Computed values

With PET-OMat-S (machine-learned potential), we obtain for Sc8In2AlGa in #44 (+1.5% isotropic strain within the (100) plane) a strain-induced change in total energy of 3.614 meV per atom and a mean in-plane stress σ_∥ (positive = tensile) of 1.631 GPa. Calculations on Bi4SSeTe4 in R3m (-2% uniaxial strain along [11-20]) with rev-vdW-DF2 yield a strain-induced change in total energy of 2.184 meV per atom and an applied uniaxial stress (σ > 0 for tension) of -1.095 GPa. With PET-OMat-S (machine-learned potential), we obtain for Hf5Ge3 in #193 ((0001)-plane biaxial strain: -1.5%, cell clamped out of plane) a strain-induced change in total energy of 9.633 meV per atom and a mean in-plane stress σ_∥ (positive = tensile) of -5.589 GPa. Calculations on YFeCd5 in P4/mmm (-0.8% biaxial strain in the (110) plane) with MACE-MPA-0 (machine-learned potential) (remark: not the ground state) yield a strain-induced change in total energy of 0.740 meV per atom and a mean in-plane stress σ_∥ (positive = tensile) of -0.648 GPa. Calculations on K2SrCd2Te4 in #12 (-1.6% isotropic strain within the (010) plane) with DFT (PBEsol) yield a strain-induced change in total energy of 2.478 meV per atom and a mean in-plane stress σ_∥ (positive = tensile) of -0.640 GPa. With PET-MAD-S 1.6 (machine-learned potential), we obtain for cesium sodium scandium chloride double perovskite in #225 ((001)-plane biaxial strain: +2%, cell clamped out of plane) a strain-induced change in total energy of 3.687 meV per atom and a mean in-plane stress σ_∥ (positive = tensile) of 0.948 GPa. With DFT (PBEsol), we obtain for ordered NiGe0.5Si0.5 in #26 ([100] axis strained uniaxially by -0.8%) a strain-induced change in total energy of 0.202 meV per atom and an applied uniaxial stress (σ > 0 for tension) of -0.748 GPa. With DFT (PBEsol), we obtain for Fe3Co4Pd in Pm (+1.5% biaxial strain in the (001) plane, other dimensions held) (remark: doubtful) a strain-induced change in total energy of 6.718 meV per atom. With PET-OMat-S (machine-learned potential), we obtain for MoRu5 in #65 (-2% isotropic strain within the (001) plane) a strain-induced change in total energy of 13.92 meV per atom and a mean in-plane stress σ_∥ (positive = tensile) of -8.188 GPa. Calculations on WIrCo2 in #63 (-0.8% isotropic strain within the (010) plane) with PET-OMat-S (machine-learned potential) yield a strain-induced change in total energy of 2.922 meV per atom and a mean in-plane stress σ_∥ (positive = tensile) of -4.680 GPa. Calculations on stannite Ag2ZnSiSe4 in #121 ((001)-plane biaxial strain: -1.5%, cell clamped out of plane) with DFT (r2SCAN) yield a strain-induced change in total energy of 4.388 meV per atom and a mean in-plane stress σ_∥ (positive = tensile) of -1.944 GPa. With DFT (r2SCAN), we obtain for Na2ZrSeO6 in #148 (-1% isotropic strain within the (0001) plane) a strain-induced change in total energy of 2.332 meV per atom and a mean in-plane stress σ_∥ (positive = tensile) of -3.268 GPa. With DFT (LDA), we obtain for Au2Pb in Fd-3m (-1.5% biaxial strain in the (001) plane, other dimensions held) a strain-induced change in total energy of 7.990 meV per atom and a mean in-plane stress σ_∥ (positive = tensile) of -4.317 GPa. With MACE-MPA-0 (machine-learned potential), we obtain for BaSrIrMg in #160 (+1.2% isotropic strain within the (0001) plane) a strain-induced change in total energy of 2.504 meV per atom and a mean in-plane stress σ_∥ (positive = tensile) of 0.892 GPa. With DFT (PBEsol), we obtain for Pb2YNbO6 in #12 (+1.6% isotropic strain within the (001) plane) a strain-induced change in total energy of 4.160 meV per atom and a mean in-plane stress σ_∥ (positive = tensile) of 3.011 GPa. Calculations on cubic perovskite TlNiF3 (-1% isotropic strain within the (110) plane) with MACE-MPA-0 (machine-learned potential) yield a strain-induced change in total energy of 1.142 meV per atom and a mean in-plane stress σ_∥ (positive = tensile) of -1.301 GPa. Calculations on Os4FeGa5 in #123 (-1.6% isotropic strain within the (110) plane) with DFT (PBEsol) (remark: doubtful) yield a strain-induced change in total energy of 10.03 meV per atom. Calculations on Bi2Ge3O9 in #176 (-1.2% isotropic strain within the (11-20) plane) with PET-OMAD-S+D3(BJ) (machine-learned potential) yield a strain-induced change in total energy of 1.611 meV per atom and a mean in-plane stress σ_∥ (positive = tensile) of -1.531 GPa. Calculations on Te2O2SeS in #6 (+2% isotropic strain within the (001) plane) with SevenNet-l3i5+D3(BJ) (machine-learned potential) (remark: doubtful: it relaxed to a cell whose proportions differ from the given one's by over 8%) yield a strain-induced change in total energy of 2.560 meV per atom and a mean in-plane stress σ_∥ (positive = tensile) of 1.135 GPa. Calculations on η-uranium trioxide ([100]–[010] shear strain: +5.4%) with DFT (r2SCAN) yield a strain-induced change in total energy of 11.68 meV per atom. With PET-OMat-S (machine-learned potential), we obtain for AlB2-type zirconium diboride ([1-100] axis strained uniaxially by -2%) a strain-induced change in total energy of 6.832 meV per atom and an applied uniaxial stress (σ > 0 for tension) of -10.72 GPa. With PET-OMat-S (machine-learned potential), we obtain for ordered AlP0.8Sb0.2 in #160 ([0001] axis strained uniaxially by +1.5%) a strain-induced change in total energy of 2.172 meV per atom and an applied uniaxial stress (σ > 0 for tension) of 2.023 GPa. With DFT (PBEsol), we obtain for SrCaAu2Ga2 in P-3m1 (-3% uniaxial strain along [0001], other dimensions held) a strain-induced change in total energy of 4.226 meV per atom and an applied uniaxial stress (σ > 0 for tension) of -2.076 GPa. Calculations on B3 magnesium selenide (+3% isotropic strain within the (001) plane) with DFT (LDA) yield a strain-induced change in total energy of 5.348 meV per atom and a mean in-plane stress σ_∥ (positive = tensile) of 1.077 GPa. With HSE06+D3, we obtain for InSe in C2/m (-1.5% biaxial strain in the (100) plane) a strain-induced change in total energy of 1.891 meV per atom and a mean in-plane stress σ_∥ (positive = tensile) of -0.720 GPa. Calculations on Li4OBr2 in #139 ((110)-plane biaxial strain: +2%, cell clamped out of plane) with r²SCAN-L (remark: doubtful: the differences between the cells may be largely numerical noise or rounding) yield a strain-induced change in total energy of 1.745 meV per atom. With HSE12, we obtain for Pb4Sn3S7 in #44 (uniaxial strain ∥ [100]: -4.5%, transverse dimensions constant) a strain-induced change in total energy of 16.27 meV per atom and an applied uniaxial stress (σ > 0 for tension) of -4.439 GPa. Calculations on MgZn3STe3 in #38 (uniaxial strain ∥ [100]: +2%, transverse dimensions constant) with PET-OMat-S (machine-learned potential) yield a strain-induced change in total energy of 2.383 meV per atom and an applied uniaxial stress (σ > 0 for tension) of 1.315 GPa. Calculations on SnPb7Se4Te4 in #6 (-0.8% isotropic strain within the (010) plane) with GFN1-xTB (tight binding) yield a strain-induced change in total energy of 1.702 meV per atom and a mean in-plane stress σ_∥ (positive = tensile) of -1.263 GPa. With DFT (PBEsol), we obtain for MgCdZn2O4 in #160 (+2% isotropic strain within the (11-20) plane) a strain-induced change in total energy of 6.165 meV per atom and a mean in-plane stress σ_∥ (positive = tensile) of 4.018 GPa. With DFT (PBEsol), we obtain for WAu4 in #87 ([100] axis strained uniaxially by +2%) a strain-induced change in total energy of 1.493 meV per atom and an applied uniaxial stress (σ > 0 for tension) of 1.551 GPa. With r²SCAN+D3(BJ), we obtain for TaNbI6Br2 in C2 (+1.5% uniaxial strain along [010], other dimensions held) a strain-induced change in total energy of 1.669 meV per atom and an applied uniaxial stress (σ > 0 for tension) of 1.004 GPa.